Compound, Space group, Case, Theory, Remark, Result
Pd2TeSeO6, "Cm, #8", uniaxially strained by +1% along [010], DFT-HSE06, -, theoretical band gap 2.59 eV
HfAl2Ta6C6, "Immm, #71", -, DFT-r2SCAN, -, density 12.01 g/cm³; mean distance to the nearest neighbour 2.144 Å; lattice constant a 4.355 Å; lattice constant b 9.297 Å; lattice constant c 9.497 Å; mean distance from the Al site to its 4 nearest neighbours 2.172 Å
In5C3As, "P6_3mc, #186", -, SOGGA11, -, formation energy 0.68 eV per atom
TiNb2TaC4, "P2/m, #10", -, DFT-PBEsol, -, density of states within about 0.2 eV of the Fermi level 0.332 states/eV per atom
Ti2SiGeO8, "I-4m2, #119", -, DFT-HSE06, -, theoretical band gap 4.42 eV
TiC, P-6m2, -, DFT-r2SCAN, doubtful: the cell is unstable against strain in DFT, elastic constant C11 382.0 GPa; elastic constant C12 90.53 GPa; elastic constant C13 161.9 GPa; elastic constant C33 456.3 GPa; elastic constant C44 -86.05 GPa
Mg3Zn3Se5Te, "P3m1, #156", -, DFT-PBEsol, doubtful, mean electronic relative permittivity 6.355; long-wavelength refractive index (mean over directions) 2.521
MgZr3N, Pm-3m, -, MACE-MPA-0 (machine-learned potential), -, formation energy -0.75 eV per atom
Pb2GeZnTe4, "Cmmm, #65", -, DFT-PBEsol, -, volume 29.3 Å³ per atom
Ir7Ga3, C2/m, -, GAM, doubtful: it includes the strain energy of another functional's geometry, formation energy -0.19 eV per atom
Ru4Ni5, "I4/mmm, #139", lattice parameters set to Ru4Ir5 values, DFT-PBEsol, -, bulk modulus 105 GPa
SnHfSe4, P-42c, -, SevenNet-l3i5 (machine-learned potential), -, formation energy -0.63 eV per atom
Ba5Ga5Si, "P-6m2, #187", -, PET-OMAD-S (machine-learned potential), -, formation energy -0.43 eV per atom
Sr4Mg4SnGe3, "Pm, #6", -, DFT-HSE06, -, theoretical smallest direct gap 0.384 eV
SrAu3Sn, P4/nmm, -, DFT-PBEsol, -, elastic constant C33 132.4 GPa; elastic constant C44 23.10 GPa; Poisson's ratio (Hill average) 0.378; longitudinal speed of sound in a polycrystal 2.989 km/s; transverse speed of sound in a polycrystal 1.323 km/s; elastic Debye temperature 155.1 K
TiSn4, "Cmmm, #65", -, r²SCAN+D3(BJ), -, density 6.980 g/cm³; mean distance to the nearest neighbour 2.892 Å; lattice constant a 6.378 Å; lattice constant b 12.71 Å; lattice constant c 3.067 Å; mean distance from the Sn site to its 2 nearest neighbours 2.892 Å